Simulation summary

* Al1 As3 Ge2 [R3m]: r2SCAN meta-GGA ΔHf -0.15 eV per atom
* gallium arsenate (GaAsO4) [C222_1]: r2SCAN meta-GGA ΔHf -1.61 eV per atom [lab value: GaAsO4 (P3121): formation enthalpy -240.6 kcal/mol, or -1.739 eV/atom (298 K)]